Computed values

| formula | case | method | remark | relaxed depth of the retained Ar under the host's uppermost atom, negative when above [angstrom] | distance from the Ar that stays to the nearest Cl atom (after relaxing) [Å] | number of the slab's bonds left broken between the atoms that remain, after relaxing |
|---|---|---|---|---|---|---|
| (0001) surface of α-quartz SiO2 with 9.7 geminal silanols per nm², after 9.7 OH/nm² have been substituted by Cl | one impact of a neutral 25 eV Ar atom, θ_i = 0°, b = 1.93 Å from Cl at +0.7 Å and 0.54 Å from O at −1.4 Å relative to the top, T_slab = 0 K | r2SCAN molecular dynamics | not checked against measurements; a longer run might end differently; one trajectory, not a mean | -3.2 | 3.65 | 0.00 |